DFT results

Crystal; Symmetry; System; Theory; Remark; Result; expt.
rhombohedral Ga4CdAs4S; R3m, #160; temperature: 300; Boltzmann equation in r2SCAN; -; "directionally averaged lattice contribution to the thermal conductivity at 300 K (DFT, r2SCAN) 16.03 W m-1 K-1; lowest directional κL at 300 K (r2SCAN, phonon BTE) 9.42 W m-1 K-1; ratio of κL in the most conductive direction to that in the least conductive at 300 K (Boltzmann transport, r²SCAN) 2.05; mean relative phonon linewidth at 300 K (BTE, r2SCAN) 0.70 %; relative coherence contribution to the lattice thermal conductivity at 300 K (BTE, r2SCAN) 0.69 %"; -
rhombohedral CdBr; R-3m, #166; temperature: 300; Boltzmann equation in r2SCAN+rVV10; relaxed again to a c axis 8% shorter than its try's; "directionally averaged lattice contribution to the thermal conductivity at 300 K (DFT, r2SCAN) 1.28 W m-1 K-1; lowest directional κL at 300 K (r2SCAN, phonon BTE) 0.65 W m-1 K-1; ratio of κL in the most conductive direction to that in the least conductive at 300 K (Boltzmann transport, r²SCAN) 2.43; mean relative phonon linewidth at 300 K (BTE, r2SCAN) 5.80 %; relative coherence contribution to the lattice thermal conductivity at 300 K (BTE, r2SCAN) 5.00 %"; -
CdAlSbTe; Pmn21; temperature: 300; Boltzmann equation in r2SCAN; -; "directionally averaged lattice contribution to the thermal conductivity at 300 K (DFT, r2SCAN) 5.56 W m-1 K-1; lowest directional κL at 300 K (r2SCAN, phonon BTE) 4.32 W m-1 K-1; ratio of κL in the most conductive direction to that in the least conductive at 300 K (Boltzmann transport, r²SCAN) 1.60; mean relative phonon linewidth at 300 K (BTE, r2SCAN) 1.04 %; relative coherence contribution to the lattice thermal conductivity at 300 K (BTE, r2SCAN) 0.76 %"; -
monoclinic IrFeO4; P2/c, #13; temperature: 300; Boltzmann equation in r2SCAN; "without scattering by electrons or spins; metallic, and in good metals electrons carry most of the heat; the lattice part leaves out scattering by electrons, so may be too high"; "directionally averaged lattice contribution to the thermal conductivity at 300 K (DFT, r2SCAN) 13.28 W m-1 K-1; lowest directional κL at 300 K (r2SCAN, phonon BTE) 11.35 W m-1 K-1; ratio of κL in the most conductive direction to that in the least conductive at 300 K (Boltzmann transport, r²SCAN) 1.50"; -
kesterite-type SnZnCu2Se4; -; temperature: 300; Boltzmann equation in r2SCAN; without scattering by electrons; "directionally averaged lattice contribution to the thermal conductivity at 300 K (DFT, r2SCAN) 7.2 W m-1 K-1; lowest directional κL at 300 K (r2SCAN, phonon BTE) 7.05 W m-1 K-1; ratio of κL in the most conductive direction to that in the least conductive at 300 K (Boltzmann transport, r²SCAN) 1.06"; thermal conductivity 3.2 W/(m K)
monoclinic ScYSiO5; C2/c, #15; temperature: 300; Boltzmann equation in r2SCAN; -; "directionally averaged lattice contribution to the thermal conductivity at 300 K (DFT, r2SCAN) 4.33 W m-1 K-1; lowest directional κL at 300 K (r2SCAN, phonon BTE) 4.14 W m-1 K-1; ratio of κL in the most conductive direction to that in the least conductive at 300 K (Boltzmann transport, r²SCAN) 1.08; mean phonon Γ/ω (r2SCAN, 300 K) 1.9 %; relative coherence contribution to the lattice thermal conductivity at 300 K (BTE, r2SCAN) 12.77 %"; -